Simulation summary

TiSiO4 [P63mc] was studied in GGA-PBE (remark: doubtful), where its harmonic mean of the directional hole effective masses equals 1.817 mₑ.

Within GGA-PBE, KBiO2 [R-3m] is found to have a harmonic mean of the directional hole effective masses of 2.459 mₑ.

Cd<sub>3</sub>Zn<sub>3</sub>S<sub>5</sub>Se [Cm, No. 8] was studied in optB88-vdW, where its harmonic mean of the directional hole effective masses equals 0.358 mₑ.

lithium gallate (LiGaO<sub>2</sub>) [P4/mmm, No. 123] (-0.8% axial strain in the [001] direction) was studied in LAK (remark: doubtful), where its harmonic mean of the directional hole effective masses equals 1.287 mₑ.

Within DFT-LDA, CdPtH<sub>6</sub> [R-3, No. 148] (external pressure of 3 GPa) is found to have a harmonic mean of the directional hole effective masses of 0.461 mₑ.

CsAlO2 [Fd-3m] was studied in TPSS (remark: doubtful), where its harmonic mean of the directional hole effective masses equals 1.683 mₑ.

Pb3ZrTi2O9 [Cmmm] was studied in GGA-PBE (remark: doubtful), where its harmonic mean of the directional hole effective masses equals 0.494 mₑ.

ordered MoS<sub>0.5</sub>Se<sub>1.5</sub> [P-6m2, No. 187] (-1.5% biaxial strain in (0001), no Poisson relaxation) was studied in GFN1-xTB (tight binding) (remark: doubtful: it relaxed to a cell whose proportions differ from the given one's by over 8%), where its harmonic mean of the directional hole effective masses equals 1.490 mₑ, its strain energy per atom equals 4.430 meV per atom and its mean biaxial stress (tension positive) equals -2.525 GPa.

Pb<sub>2</sub>ZnF<sub>6</sub> [I4/mmm, No. 139] (external pressure of 5 GPa) was studied in optB88-vdW, where its harmonic mean of the directional hole effective masses equals 1.201 mₑ.

Ba2TiSnO6 [P4/mmm] (at 16 GPa) was studied in PBE+U, where its harmonic mean of the directional hole effective masses equals 1.028 mₑ.

Within r²SCAN, ordered Hf<sub>0.25</sub>Ti<sub>0.75</sub>O<sub>2</sub> [P2, No. 3] (+3% biaxial strain in (001), no Poisson relaxation) is found to have a harmonic mean of the directional hole effective masses of 1.670 mₑ and a mean biaxial stress (tension positive) of 12.76 GPa.

Within r²SCAN, ordered Sn<sub>0.1</sub>Si<sub>0.4</sub>Ge<sub>0.5</sub> [I-4m2, No. 119] is found to have a harmonic mean of the directional hole effective masses of 0.137 mₑ.

ZrTiS4 [P4/nbm] was studied in GLLB-SC (remark: doubtful), where its harmonic mean of the directional hole effective masses equals 1.635 mₑ.

ordered Ga<sub>0.625</sub>Al<sub>0.375</sub>Se<sub>0.75</sub>S<sub>0.25</sub> [P3m1, No. 156] (+2% biaxial strain in (0001), no Poisson relaxation) was studied in DFT-LDA, where its harmonic mean of the directional hole effective masses equals 0.224 mₑ.

Within RPBE, SrAl2ZrO6 [Imm2] (+0.8% biaxial strain in the (001) plane) (remark: doubtful) is found to have a harmonic mean of the directional hole effective masses of 1.311 mₑ.

Within WC, marcasite FeS2 [Pnnm] (+1.5% biaxial strain in the (001) plane) (remark: doubtful) is found to have a harmonic mean of the directional hole effective masses of 0.878 mₑ.

copper(I) iodide (CuI) [P3m1, No. 156] (+2% isotropic strain within the (0001) plane) was studied in r²SCAN+D3(BJ), where its harmonic mean of the directional hole effective masses equals 0.750 mₑ, its strain energy per atom equals 4.384 meV per atom and its mean biaxial stress (tension positive) equals 1.441 GPa. As measured, unstrained CuI (γ, F-43m) has a hole mass of 1.4 m_e.

LiBiTiSnO<sub>6</sub> [R3, No. 146] (+2.25% axial strain in the [11-20] direction) was studied in GGA-PBEsol (remark: doubtful), where its harmonic mean of the directional hole effective masses equals 2.668 mₑ.

Within r²SCAN, Zr4Pt3NiGe4 [R3m] is found to have a harmonic mean of the directional hole effective masses of 0.458 mₑ.

LaScAl<sub>2</sub>O<sub>6</sub> [P-3m1, No. 164] (+0.5% isotropic strain within the (10-10) plane) was studied in r²SCAN, where its harmonic mean of the directional hole effective masses equals 1.731 mₑ, its strain energy per atom equals 0.432 meV per atom and its mean biaxial stress (tension positive) equals 1.170 GPa.

ordered Ga<sub>1.5</sub>Al<sub>0.5</sub>O<sub>3</sub> [Cm, No. 8] (+1% axial strain in the [010] direction) was studied in GGA-PBEsol, where its harmonic mean of the directional hole effective masses equals 3.986 mₑ, its strain energy per atom equals 0.816 meV per atom and its uniaxial normal stress (compression negative) equals 2.714 GPa.

Within GFN1-xTB (tight binding), ordered W<sub>0.75</sub>Mo<sub>0.25</sub>S<sub>2</sub> [Imm2, No. 44] (+2.25% biaxial strain in (010), no Poisson relaxation) is found to have a harmonic mean of the directional hole effective masses of 0.796 mₑ, a strain energy per atom of 11.98 meV per atom and a mean biaxial stress (tension positive) of 4.753 GPa.

Within GGA-PBEsol, BaMg<sub>2</sub>P<sub>2</sub> [P-3m1, No. 164] is found to have a harmonic mean of the directional hole effective masses of 0.337 mₑ.

Within PW91, Li<sub>4</sub>SrS<sub>2</sub>Br<sub>2</sub> [P4/mmm, No. 123] is found to have a harmonic mean of the directional hole effective masses of 0.964 mₑ.